r²SCAN+rVV10 run on Ba₃GeO(010) covered by LaMg₃(100) finished: shortest nearest-neighbor distance across the interface = 2.09 angstrom, interface dipole (ID) = 1.67 eV